Computed values

DFT (PBE) gives hexagonal Fe₆GaGe₅Mg (P6̄m2) a magnetization M of 0.00 Bohr magnetons per atom.